DFT results

[r²SCAN+rVV10] ZrO₂:Ca (Pca2₁, 6.25% cation-site substitution, 3.12% of O sites vacant for charge balance), (001) thin film under 0% biaxial strain, one quasirandom Zr₃₀Ca₂O₆₂ supercell (remark: the polar phase is strongly distorted): effective coordination number of Ca = 6.9, mean bond length of Ca = 2.374 Å, effective coordination number of Zr = 6.6, mean bond length of Zr = 2.144 Å, effective coordination number of O = 3.4, mean bond length of O = 2.151 Å